Simulation summary

r²SCAN+SOC run on lanthanum indium chloride (La4InCl5) in No. 12, neutral missing La atom (v_La) (next to 5 Cl and 1 In), 30-atom supercell, elemental reference states (remark: doubtful: it includes the strain energy of another functional's geometry) finished: defect formation enthalpy ΔH_f = 0.98 eV
DFT-r2SCAN run on Cs2TeCl4I2 in No. 87, neutral Te-on-I antisite defect (Te_I), 36-atom supercell finished: total magnetization of the cell = 1 Bohr magnetons, largest local spin magnetic moment μ_spin = 0.574 Bohr magnetons
DFT-r2SCAN run on La5RuSn2 in Pbam, (010) surface, 18.7 Å film finished: vacuum work function = 2.84 eV
DFT-r2SCAN run on MgSc4PtCu2 in R-3m, (10-10) surface, 4.0 Å film finished: ⟨d_NN⟩ = 2.635 Å, vertical distance between the film's topmost and bottommost nuclei = 3.738 Å, separation of the closest pair of atoms = 2.481 Å
DFT-PBEsol run on mercury phosphide (HgP2) in No. 96, (001)-oriented surface, 9.8-Å-thick slab finished: electron affinity (EA) = 3.61 eV
MACE-MPA-0 (machine-learned potential) run on Sc-Cu compound Sc2Cu3 in No. 139 finished: bulk elastic modulus = 92 GPa
HISS+SOC run on Sc-Pt-Ga compound Sc2Pt2Ga in No. 71, (100)-oriented surface, 8.5-Å-thick slab finished: vacuum work function = 4.28 eV
SevenNet-0 (machine-learned potential) run on Ta-In-Sn compound Ta6InSn in No. 200 finished: max. Γ phonon freq. (computed cell) = 150.6 cm⁻¹
r²SCAN+rVV10 run on Hf-Mn compound Hf4Mn in No. 87, (110)-oriented surface, 10.9-Å-thick slab finished: vacuum work function = 3.85 eV
r²SCAN+rVV10 run on Pt-Ga compound Pt5Ga3 in No. 55 finished: mean density of states in a window of roughly ±0.4 eV centred on E_F = 0.280 states/eV per atom
DFT-r2SCAN run on rubidium potassium niobium oxide (RbK2NbO4) in No. 121, (100)-oriented surface, 5.9-Å-thick slab (remark: doubtful: it includes the strain energy of another functional's geometry) finished: surface energy = 0.32 J/m²
r²SCAN+D4 run on sodium hydrogen sulfide (NaHS) in No. 160, (11-20)-oriented surface, 19.9-Å-thick slab finished: electron affinity (EA) = 1.76 eV
r²SCAN+SOC run on Hf-Zr-Mo-Rh compound HfZrMoRh in No. 99, neutral Mo-on-Rh antisite defect (Mo_Rh), 32-atom supercell finished: mean density of states in a window of roughly ±0.4 eV centred on E_F = 0.805 states/eV per atom
DFT-r2SCAN run on Hf-Pd-Zn compound HfPd6Zn5 in No. 65, (010)-oriented surface, 18.1-Å-thick slab finished: vacuum work function = 4.40 eV
DFT-r2SCAN run on Sc-Pd-Au-Ag compound Sc4Pd2AuAg in No. 166, neutral missing Pd atom (v_Pd), 32-atom supercell finished: mean density of states in a window of roughly ±0.4 eV centred on E_F = 0.756 states/eV per atom
DFT (LDA) run on monoclinic HfO2 in P21/c, Y substituting for Hf, 12.5% Y (remark: doubtful) finished: total magnetization of the cell = 0.017 Bohr magnetons, largest local spin magnetic moment μ_spin = 0.003 Bohr magnetons
DFT-r2SCAN run on Rh-Ag-Zn compound RhAg2Zn5 in No. 139 finished: mean density of states in a window of roughly ±0.2 eV centred on E_F = 0.282 states/eV per atom
DFT-r2SCAN run on Ag6InSb in P-6m2, Mg substituting for Ag (site 1 of 2), 1 in 18 finished: mean density of states in a window of roughly ±0.4 eV centred on E_F = 0.281 states/eV per atom
DFT-PBEsol run on Mo-Ru-Ni compound MoRu2Ni2 in No. 107 finished: mean density of states in a window of roughly ±0.2 eV centred on E_F = 1.176 states/eV per atom, Hill shear modulus = 121.7 GPa, E_VRH = 318.9 GPa, elastic modulus C11 = 449.0 GPa, elastic modulus C12 = 174.3 GPa, elastic modulus C13 = 229.1 GPa
TASK run on SiN2 in Pa-3 finished: E_onset (α = 10 μm⁻¹) = 7.412 eV, reflectivity R(λ = 589 nm) = 13.71 %, index of refraction at 589 nm = 2.176, extinction coefficient at 589 nm = 0.000, index of refraction at 193 nm = 2.523, extinction coefficient at 193 nm = 0.000
DFT-PBEsol run on PdAuAg, (100) film, about 9 Å thick (on the ordered crystal's own axes), with Cd for the outermost Ag finished: vacuum work function = 4.79 eV
DFT-HSE06 run on lanthanum iron cobalt oxide (La2FeCoO6) in No. 148, Sn incorporated on the Co sublattice (Sn_Co), site fraction 1/4 (remark: doubtful) finished: total magnetization of the cell = 19 Bohr magnetons
DFT-r2SCAN run on ordered InAs0.4Sb0.6 in No. 12, neutral missing Sb atom (v_Sb) (site 1 of 2), 30-atom supercell, elemental reference states finished: defect formation enthalpy ΔH_f = 0.00 eV
PET-MAD-S 1.6 (machine-learned potential) run on PdRb2F3Cl in No. 38 finished: Hill shear modulus = 10.15 GPa, E_VRH = 26.24 GPa, Poisson's ratio ν_H in the Hill approximation = 0.293, polycrystalline P-wave velocity = 2.964 km/s, v_t (polycrystal) = 1.603 km/s, θ_D from the mean sound velocity = 189.4 K